Simulation summary

bare β-Ga2O3(010), ordered monolayer of the sulfonic acid C8H18O3S (R-SO3H → RSO3* + H*, R = octyl, H* on a surface anion), 1.46 molecules per nm², 1 per cell / BEEF-vdW on rev-vdW-DF2 geometries (remark: this kind of calculation missed its lab check; such changes were mostly too negative) / work function change upon coating (vacuum level shift, no band bending) -0.71 eV
adsorbate-free NiAl(110), ordered monolayer of the carboxylic acid C13H26O2 (R-COOH → RCOO* + ½ H2, R = dodecyl), molecules packed at 3.46 per nm², 2 to a cell / rev-vdW-DF2 (remark: this kind of calculation missed its lab check; such changes were mostly too negative) / ΔWF upon coating -1.58 eV